CaF2 (Fm-3m, cubic), B_Ca center
functional: DD-RSH-CAM
shortest B–F separation, defect charge -3: 1.44 Å
Δr(B) from the lattice site, q = -3: 1.78 Å
shortest B–Ca separation, defect charge -5: 2.47 Å
Δr(B) from the lattice site, q = -5: 1.48 Å